First-principles data

Within r²SCAN, Sc₄GaSiC₂ (P6̄m2) is found to have a bulk modulus of 101 GPa. Within r²SCAN, VMnP2 (Pmc21) is found to have a bulk modulus of 74 GPa. Sr₂MnWO₆ (P2₁/c) was studied in r²SCAN+U, where its bulk modulus equals 139 GPa. Rh₃IrZn₄ (P4/mmm) was studied in r²SCAN, where its bulk modulus equals 204 GPa. Rh₅Ir (Cmmm) was studied in r²SCAN, where its bulk modulus equals 298 GPa. V₄Ru₅Ir (C2/m) was studied in r²SCAN, where its bulk modulus equals 284 GPa. ZrRu3Ga2 (P-3m1) was studied in r²SCAN, where its bulk modulus equals 213 GPa. Within r²SCAN, LuNiGe2 (Immm) is found to have a bulk modulus of 117 GPa.